Simulation summary

Q: What does r2SCAN on r2SCAN+rVV10 geometries give for an unsupported 6-cation-layer (100) slab cleaved from ferroelectric o-Hf0.5Zr0.5O2 (Pca21) (polar c axis, alternate Hf and Zr layers, 1 × 2 in-plane cell, bare surfaces, 2 Ga-for-Hf substitution and 1 O vacancy per 51 Å² cell, dopants in the next-to-outermost cation plane at the face that had the lower vacuum level before doping) (remark: not checked against measurements; the doped film is only metastable)?
A: The solution energy (taking up β-Ga2O3 and giving off monoclinic HfO2) is 0.501 eV per Ga and the change on doping in the vacuum-level step (face with the higher vacuum level before doping minus face with the lower vacuum level before doping) is -0.05 eV.